Calculated properties

| Crystal | Symmetry | Case | Functional | Ir IS vs. Ir metal [mm/s] |
|---|---|---|---|---|
| IrPSe | P2_1/c | Ir-193 Moessbauer spectrometry | r2SCAN | 0.11 |
| strontium iridium nitride SrIrN | P4_2/mmc | Ir-193 Moessbauer spectrometry | r2SCAN | 1.86 |
| Sr4Ir2Zn3 | C2/m | 193Ir Mössbauer spectrum | r2SCAN | 0.90 |
| La6Ir2In intermetallic | C2/m | Ir-193 Moessbauer spectrometry | r2SCAN | 2.50 |
| VIr2Zn2 intermetallic | Cmmm | Ir-193 Moessbauer spectrometry | r2SCAN | 0.59 |
| Zr2Fe2RhIrAl2 | P-4m2 | Ir-193 Moessbauer spectrometry | r2SCAN | 0.80 |
| Ti4RhIr intermetallic | C2/m | Ir-193 Moessbauer spectrometry | r2SCAN | 1.55 |
| LaIrO3 | Pnma | 193Ir Mössbauer spectrum | r2SCAN | -2.25 |